Calculated properties

(111)-oriented silicon in which every top surface atom carries one H atom, etch step (*Si)GeH2Cl + HCl(g) → *SiH + GeH2Cl2(g) (HCl breaking the last Ge-Si back bond), 1.15 nm² surface cell by rev-vdW-DF2//r²SCAN+rVV10 (remark: not checked against measurements) -> adsorption energy before reaction (negative if bound) -0.27 eV, reaction energy (from the separated reactants to the separated products) -0.10 eV, reaction energy (from the separated reactants to the adsorbed products, before desorption) -0.34 eV, desorption energy of the gaseous product 0.23 eV
hydroxylated α-cristobalite SiO2(101) (4.9 OH/nm², single silanols), etch step (*O)3SiCl + Cl2(g) → (*O)2SiCl2 + *OCl (Cl2 breaking the Si-O back bond), 1.63 nm² surface cell by RPBE//r²SCAN+rVV10 (remark: not checked against measurements) -> adsorption energy before reaction (negative if bound) 0.10 eV, reaction energy (from the separated reactants to the product) 2.90 eV, reaction energy (from the separated reactants to the product, at the best site found) 2.85 eV
otherwise H-covered Si(001)-2×1, reaction PH3(g) → PH2* + H* (dissociative adsorption) at the two atoms of one dimer (bare Ge and bare Ge), 2.36 nm² cell by rev-vdW-DF2//r²SCAN+rVV10 (remark: not checked against measurements) -> adsorption energy before reaction (negative if bound) -0.85 eV, reaction energy (from the separated reactants to the product) -1.53 eV
F/NH-terminated a-Si3N4 (4.3 F/nm², 4.3 NH/nm²), etch step (*N)2SiF2 + CHF3(g) → (*N)SiF3 + *N(CHF2) (CHF3 breaking the Si-N back bond; once the site has reacted with 1 HF), Si center, neighbors before reaction F (1.58 Å), F (1.58 Å), N (1.72 Å) and N (1.74 Å), scission of the 1.72 Å bond, 1.16 nm² cell by r²SCAN+rVV10 (remark: not checked against measurements; one patch of a glass that a learned potential made; one site of one small amorphous model; the surface is metastable, as it has a lower form) -> adsorption energy before reaction (negative if bound) -0.42 eV, reaction energy (from the separated reactants to the product, at the best site found) -1.07 eV